Q: What does r²SCAN+rVV10 give for a surface O atom (bonded to 3 Hf; 3.9 Å below the adsorbate-free surface's top heavy atom) beside intact adsorbed AlMe3 on amorphous HfO$_{2}$ with 6.7 OH groups/nm² (coverage 0.84 per nm²) (remark: one small patch, and a learned potential made the glass; a bond of the surface opens)?
A: The minimum O–Hf bond length is 1.99 Å and the longest O–Hf bond length is 2.19 Å.